compound, system, functional, remark, result
"amorphous HfO2–MgO–La2O3 (77.9 mol% HfO2, 19.5 mol% MgO, 2.6 mol% La2O3)", -, r2SCAN+rVV10, a learned potential made the glass; this method failed its lab check; its conductivities tend to be low, κ_AF(100 K) 0.405 W m-1 K-1; κ_AF(150 K) 0.564 W m-1 K-1; κ_AF(200 K) 0.686 W m-1 K-1; κ_AF(250 K) 0.773 W m-1 K-1; κ_AF(400 K) 0.913 W m-1 K-1; κ_AF(500 K) 0.956 W m-1 K-1
"amorphous In2O3–Al2O3–SnO2–SiO2 (44.4 mol% In2O3, 14.3 mol% Al2O3, 23.8 mol% SnO2, 17.5 mol% SiO2)", -, r2SCAN with HSE06's shift, a learned potential made the glass, real part of the refractive index at 633 nm 1.958
amorphous Ge42Te19Se39 (at.%), -, r2SCAN+rVV10, a learned potential made the glass, mass density (ρ) 4.840 g/cm3; elastic modulus 23.744 GPa; mean coordination number (MCN) 2.810; average bond distance 2.510 angstrom; formation energy -0.091 eV/atom
amorphous Y45Ta24Ti22Sc9 oxide, -, r2SCAN+rVV10, a learned potential made the glass, Born effective charge averaged over O atoms -2.45 e; Born effective charge averaged over Sc atoms 3.88 e; Born effective charge averaged over Ta atoms 5.82 e; Born effective charge averaged over Ti atoms 4.51 e; Born effective charge averaged over Y atoms 3.98 e
amorphous O71.43Nb28.57, Li interstitial defect, HSE, this method failed its lab check; a learned potential made the glass; the carrier often lies away from the defect, site-to-site standard deviation of the ε(+1/0) transition level relative to the valence band maximum 0.15 eV
amorphous As43Se17S40 (at.%), -, r2SCAN+rVV10, a learned potential made the glass, specific heat capacity in the harmonic approximation at 100 K 0.258 kJ/(kg K); specific heat capacity in the harmonic approximation at 150 K 0.322 kJ/(kg K); specific heat capacity in the harmonic approximation at 200 K 0.359 kJ/(kg K); specific heat capacity in the harmonic approximation at 250 K 0.380 kJ/(kg K); specific heat capacity in the harmonic approximation at 300 K 0.392 kJ/(kg K); specific heat capacity in the harmonic approximation at 400 K 0.406 kJ/(kg K)
"amorphous ZrO2–La2O3 (95.3 mol% ZrO2, 4.7 mol% La2O3)", -, r2SCAN+rVV10, a learned potential made the glass, optical relative permittivity ε_opt 4.74; relative permittivity ε_r (static) 24.9
amorphous As23Ga23Ge21Se33, -, r2SCAN+rVV10, a learned potential made the glass; its conductivities tend to be high, Cahill–Pohl κ_min at 300 K 0.45 W m-1 K-1; glass-limit thermal conductivity from Cahill's formula for T ≫ Θ_D 0.46 W m-1 K-1; longitudinal speed of sound 3.32 km s⁻¹; transverse sound velocity v_t 1.89 km s⁻¹